{"compound": "hexagonal BaMg6Zn4", "space_group": "P-6m2", "system": "neutral Zn vacancy (V_Zn) (8-fold site), 33-atom host supercell", "method": "HSE06 hybrid DFT", "density of states within about 0.4 eV of the Fermi level [states/eV per atom]": 0.367}
{"compound": "rhombohedral ordered In0.5Ga0.5N", "space_group": "R3m", "method": "r2SCAN meta-GGA", "lattice constant a [Å]": 3.360, "lattice constant c [Å]": 16.59}
{"compound": "rock-salt MgSe", "space_group": "Fm-3m", "system": "Ir substitutional on Mg (Ir_Mg), 1/16 substitution", "method": "optB88-vdW", "remark": "doubtful: it includes the strain energy of another functional's geometry", "substitution energy [eV]": 4.94}
{"compound": "YSc5P6", "space_group": "C2/m", "system": "(010) surface, 5.6 Å film", "method": "r2SCAN meta-GGA", "surface energy [J/m²]": 1.78}
{"compound": "FeNb2S6", "space_group": "Cm", "method": "HSE06+D3", "volume [Å³ per atom]": 18.1}
{"compound": "Ba3Mg4Zn4", "space_group": "I-42m", "system": "La substituting for Ba, 1 in 9", "method": "HSE06 hybrid DFT", "substitution energy [eV]": -0.13}
{"compound": "cubic CaMnF6", "space_group": "Fm-3m", "system": "Sb substitutional on Ca (Sb_Ca), 1/4 substitution", "method": "vdW-DF2", "calculated widest gap near the Fermi level [eV]": 0.325, "calculated gap between filled and empty levels [eV]": 0.325}
{"compound": "orthorhombic Y2MnS4", "space_group": "Cmc21", "system": "neutral Y vacancy (V_Y) (7-fold site), 28-atom host supercell", "method": "PBEsol+DMFT", "remark": "not the ground state", "largest lasting moment of a d shell in the paramagnet [μB]": 4.739, "largest instantaneous moment of a d shell [μB]": 4.766}
{"compound": "La2GaAl2Ge", "space_group": "P-6m2", "system": "(11-20) surface, 6.5 Å film", "method": "HSE06 hybrid DFT", "calculated band gap [eV]": 0.00}
{"compound": "monoclinic Ca3Y3As2PS3", "space_group": "Cm", "method": "DFT (PBEsol)", "remark": "doubtful: the gap is so narrow that the bands may be inverted", "mean electron effective mass [electron masses]": 0.26}
{"compound": "monoclinic BaFeN3(010) surface", "space_group": "C2/m", "system": "t_film = 4.4 Å", "method": "HSE06 hybrid DFT", "remark": "doubtful: it includes the strain energy of another functional's geometry", "surface energy [J/m²]": 0.43}
{"compound": "CrTa2NbC4", "space_group": "R3m", "system": "Mn substituting for Nb, 1 in 4", "method": "PBEsol+DMFT", "largest lasting moment of a d shell in the paramagnet [μB]": 2.540, "largest instantaneous moment of a d shell [μB]": 2.975}
{"compound": "orthorhombic TaAlCo2Cu2", "space_group": "Imm2", "method": "EAM (force field)", "volume [Å³ per atom]": 13.3}
{"compound": "cubic V7Ru", "space_group": "Im-3m", "method": "DFT (PBEsol)", "density of states within about 0.4 eV of the Fermi level [states/eV per atom]": 1.280}
{"compound": "hexagonal Mn5Si", "space_group": "P-62m", "method": "PBEsol+DMFT", "largest lasting moment of a d shell in the paramagnet [μB]": 0.550, "largest instantaneous moment of a d shell [μB]": 2.086, "mass enhancement of the quasiparticles": 1.621}
{"compound": "Lu2TlF7", "space_group": "Cmmm", "method": "DFT (PBEsol)", "elastic Debye temperature [K]": 254.3}
{"compound": "monoclinic MgVI4", "space_group": "P2/m", "system": "isolated sheet, 2 layers thick", "method": "r2SCAN+D3(BJ)", "ionization potential [eV]": 5.29}
{"compound": "monoclinic Cd3SeTe2", "space_group": "Cm", "system": "Sb substitutional on Te (Sb_Te) (site 3 of 4), 1/12 substitution", "method": "r2SCAN+D3(BJ)-ATM", "substitution energy [eV]": 1.84}
{"compound": "tetragonal LaRhNiP2(100) surface", "space_group": "P4/nmm", "system": "t_film = 12.2 Å", "method": "r2SCAN+rVV10", "surface energy [J/m²]": 1.38}
{"compound": "Ti2RuSi2", "space_group": "P4/mbm", "system": "(100) surface, 12.3 Å film", "method": "r2SCAN meta-GGA", "calculated band gap [eV]": 0.00}
{"compound": "orthorhombic Y2ScN3(010) surface", "space_group": "Immm", "system": "t_film = 4.8 Å", "method": "HSE06 hybrid DFT", "mean distance to the nearest neighbour [Å]": 2.207, "distance between the film's outermost nuclei [Å]": 2.432, "shortest distance between two atoms [Å]": 2.100}
{"compound": "monoclinic Cs2MoO2S2(001) surface", "space_group": "C2/c", "system": "t_film = 13.1 Å", "method": "r2SCAN meta-GGA", "calculated band gap [eV]": 2.68}
{"compound": "hexagonal FeCoSi(10-10) surface", "space_group": "P-62m", "system": "t_film = 15.2 Å", "method": "HISS", "calculated band gap [eV]": 0.00}
{"compound": "ordered Sb2Se1.5Te1.5", "system": "isolated sheet", "method": "PBE0@PBE", "remark": "doubtful", "electron affinity [eV]": 4.21}